DFT results

According to r²SCAN+rVV10, a short-circuited Pt(111)/wurtzite Al0.67Sc0.33N(0001)/Pt(111) capacitor (8 cation planes thick, ordered alloy with zigzag chains of the rarer cation, fcc Pt strained to fit the film, abrupt single-domain model, with Ti in place of the metal of the electrode's first plane at its top interface, polarized toward the top interface, at the interface that the polarization points away from) (remark: not checked against measurements; an electrode reconstructed) has an area-normalised count of contacts from film aluminum to electrode platinum of 21.7 per nm², a minimum distance between Al in the film and Pt in the electrode of 2.99 Å and an average Al(film)–Pt(electrode) bond length of 3.03 Å.
According to r²SCAN+rVV10, a shorted capacitor of wurtzite AlN (0001) between Pt(111) electrodes (8 cation planes thick, fcc Pt strained to fit the film, abrupt single-domain model, with 1/3 N removed for each outermost cation at its top interface, polarized away from the top interface, at the interface that the polarization points toward) (remark: not checked against measurements; an electrode reconstructed) has an area-normalised count of contacts from film aluminum to electrode platinum of 20.0 per nm², a minimum distance between Al in the film and Pt in the electrode of 2.50 Å and an average Al(film)–Pt(electrode) bond length of 2.69 Å.